First-principles data

Q: What does LDA give for PtTl2F6 (P-3m1) (remark: doubtful)?
A: The reciprocal of the direction-averaged inverse hole effective mass is 1.711 mₑ.

Q: What does GAM give for Pt5Li4 (I4/mmm)?
A: The average DOS within approximately ±0.2 eV of the Fermi level is 0.486 states/eV per atom.

Task: estimate the PET-OMat-S (machine-learned potential) result for ordered Hg0.5Zn0.5Se (P63mc) (remark: without LO-TO splitting).
Answer: highest phonon wavenumber at q = 0 (without LO–TO splitting) 213 1/cm

Q: What does PBEsol give for Pt2FeNi2Si2 (C2/m) (up-up-down spin configuration)?
A: The average nearest-neighbour interatomic distance is 2.358 Å.